crystal; symmetry; theory; result
Ag2BaGeCl6; R3, no. 146; PBEsol; "elastic tensor component C33 33.89 GPa; elastic tensor component C44 6.11 GPa; ν_VRH 0.423; longitudinal wave velocity of the polycrystalline aggregate 2.987 km/s; transverse acoustic velocity v_T in polycrystalline form 1.091 km/s; Debye characteristic temperature from elastic data 123.9 K"
Mg4RhNi; I422, no. 97; PBEsol; "elastic tensor component C33 121.6 GPa; elastic tensor component C44 33.21 GPa; ν_VRH 0.296; longitudinal wave velocity of the polycrystalline aggregate 5.199 km/s; transverse acoustic velocity v_T in polycrystalline form 2.801 km/s; Debye characteristic temperature from elastic data 358.6 K"
Nb2Ni; I4/mcm, no. 140; HSE06; "elastic tensor component C33 347.4 GPa; elastic tensor component C44 69.17 GPa; ν_VRH 0.369; longitudinal wave velocity of the polycrystalline aggregate 5.738 km/s; transverse acoustic velocity v_T in polycrystalline form 2.612 km/s; Debye characteristic temperature from elastic data 352.2 K"
In2AlP2As; P-3m1, no. 164; PBEsol; "elastic tensor component C33 124.3 GPa; elastic tensor component C44 47.05 GPa; ν_VRH 0.314; longitudinal wave velocity of the polycrystalline aggregate 4.926 km/s; transverse acoustic velocity v_T in polycrystalline form 2.566 km/s; Debye characteristic temperature from elastic data 317.2 K"
LaCuSb; I4_1md, no. 109; PBEsol; "elastic tensor component C33 166.1 GPa; elastic tensor component C44 49.72 GPa; orientationally averaged unscreened plasma frequency 2.761 eV; bare in-plane plasma frequency ω_p,ab 2.929 eV; c-axis Drude plasma frequency 2.389 eV; (ρλ)_avg over directions 20.95 10⁻¹⁶ Ω m²"
Hf4GaPb; I422; PBEsol; "elastic tensor component C33 230.8 GPa; elastic tensor component C44 81.92 GPa; ν_VRH 0.264; longitudinal wave velocity of the polycrystalline aggregate 4.025 km/s; transverse acoustic velocity v_T in polycrystalline form 2.279 km/s; Debye characteristic temperature from elastic data 274.2 K"
SrPtCu4; P-6m2, no. 187; PBEsol; "elastic tensor component C33 221.0 GPa; elastic tensor component C44 52.51 GPa; orientationally averaged unscreened plasma frequency 4.279 eV; bare in-plane plasma frequency ω_p,ab 4.184 eV; c-axis Drude plasma frequency 4.463 eV; (ρλ)_avg over directions 19.14 10⁻¹⁶ Ω m²"
TiMoVCrC2; P4mm, no. 99; HSE06; "elastic tensor component C33 513.4 GPa; elastic tensor component C44 148.0 GPa; ν_VRH 0.238; longitudinal wave velocity of the polycrystalline aggregate 8.615 km/s; transverse acoustic velocity v_T in polycrystalline form 5.050 km/s; Debye characteristic temperature from elastic data 751.3 K"
La3O4At; P4/mmm, no. 123; SG4; "elastic tensor component C33 63.11 GPa; elastic tensor component C44 17.14 GPa; ν_VRH 0.267; longitudinal wave velocity of the polycrystalline aggregate 3.766 km/s; transverse acoustic velocity v_T in polycrystalline form 2.123 km/s; Debye characteristic temperature from elastic data 256.5 K"
Mg3Y2Zr; P4/mmm, no. 123; PBEsol; "elastic tensor component C33 56.73 GPa; elastic tensor component C44 49.29 GPa; orientationally averaged unscreened plasma frequency 2.276 eV; bare in-plane plasma frequency ω_p,ab 2.105 eV; c-axis Drude plasma frequency 2.586 eV; (ρλ)_avg over directions 20.29 10⁻¹⁶ Ω m²"
SiSbH; R3m, no. 160; rev-vdW-DF2; "elastic tensor component C33 9.78 GPa; elastic tensor component C44 8.74 GPa; ν_VRH 0.197"
LaNiCuSi; P-6m2, no. 187; PBEsol; "elastic tensor component C33 137.2 GPa; elastic tensor component C44 25.55 GPa; ν_VRH 0.332; longitudinal wave velocity of the polycrystalline aggregate 4.757 km/s; transverse acoustic velocity v_T in polycrystalline form 2.386 km/s; Debye characteristic temperature from elastic data 306.2 K"
Ti2Sn; P6_3/mmc, no. 194; PBEsol; "elastic tensor component C33 269.4 GPa; elastic tensor component C44 54.27 GPa; ν_VRH 0.280; longitudinal wave velocity of the polycrystalline aggregate 5.619 km/s; transverse acoustic velocity v_T in polycrystalline form 3.108 km/s; Debye characteristic temperature from elastic data 395.7 K"
BaCaZn2Ge2; P-3m1, no. 164; PBEsol; "elastic tensor component C33 49.60 GPa; elastic tensor component C44 38.34 GPa; orientationally averaged unscreened plasma frequency 1.866 eV; bare in-plane plasma frequency ω_p,ab 2.129 eV; (ρλ)_avg over directions 62.27 10⁻¹⁶ Ω m²; resistivity–mean free path product in the basal plane 49.86 10⁻¹⁶ Ω m²"
W3NbC2Si2; P3m1; PBEsol; "elastic tensor component C33 341.9 GPa; elastic tensor component C44 192.4 GPa; ν_VRH 0.316; longitudinal wave velocity of the polycrystalline aggregate 5.857 km/s; transverse acoustic velocity v_T in polycrystalline form 3.038 km/s; Debye characteristic temperature from elastic data 431.4 K"
Sc4Ir2Pt; R-3m, no. 166; PBEsol; "elastic tensor component C33 193.6 GPa; elastic tensor component C44 64.24 GPa; ν_VRH 0.322; longitudinal wave velocity of the polycrystalline aggregate 4.630 km/s; transverse acoustic velocity v_T in polycrystalline form 2.371 km/s; Debye characteristic temperature from elastic data 299.6 K"
TaTiSi; I4/mmm, no. 139; PBEsol; "elastic tensor component C33 363.3 GPa; elastic tensor component C44 101.3 GPa; ν_VRH 0.292; longitudinal wave velocity of the polycrystalline aggregate 5.742 km/s; transverse acoustic velocity v_T in polycrystalline form 3.113 km/s; Debye characteristic temperature from elastic data 416.7 K"
ScZr2HgN; P4/mmm, no. 123; LDA; "elastic tensor component C33 269.7 GPa; elastic tensor component C44 88.01 GPa; ν_VRH 0.271; longitudinal wave velocity of the polycrystalline aggregate 5.584 km/s; transverse acoustic velocity v_T in polycrystalline form 3.131 km/s; Debye characteristic temperature from elastic data 404.1 K"
Nb4CuSn; I422, no. 97; HSE06; "elastic tensor component C33 311.1 GPa; elastic tensor component C44 111.0 GPa; ν_VRH 0.285; longitudinal wave velocity of the polycrystalline aggregate 5.867 km/s; transverse acoustic velocity v_T in polycrystalline form 3.218 km/s; Debye characteristic temperature from elastic data 409.7 K"
Y2NiZn; P4/mmm, no. 123; PBEsol; "elastic tensor component C33 117.3 GPa; elastic tensor component C44 33.76 GPa; orientationally averaged unscreened plasma frequency 4.301 eV; bare in-plane plasma frequency ω_p,ab 4.497 eV; c-axis Drude plasma frequency 3.880 eV; (ρλ)_avg over directions 13.52 10⁻¹⁶ Ω m²"
WTi3SSe7; P3m1, no. 156; rVV10; "elastic tensor component C33 41.19 GPa; elastic tensor component C44 5.59 GPa; ν_VRH 0.308"
TiSnPtSe6; P3m1, no. 156; rVV10; "elastic tensor component C33 39.66 GPa; elastic tensor component C44 11.09 GPa; ν_VRH 0.289"
W3TiC2Si2; P3m1; PBEsol; "elastic tensor component C33 345.7 GPa; elastic tensor component C44 182.3 GPa; ν_VRH 0.300; longitudinal wave velocity of the polycrystalline aggregate 5.864 km/s; transverse acoustic velocity v_T in polycrystalline form 3.132 km/s; Debye characteristic temperature from elastic data 447.3 K"
Ir3ZnGa2; P4/mmm, no. 123; PBEsol; "elastic tensor component C33 364.6 GPa; elastic tensor component C44 106.2 GPa; orientationally averaged unscreened plasma frequency 5.814 eV; bare in-plane plasma frequency ω_p,ab 5.974 eV; c-axis Drude plasma frequency 5.478 eV; (ρλ)_avg over directions 14.66 10⁻¹⁶ Ω m²"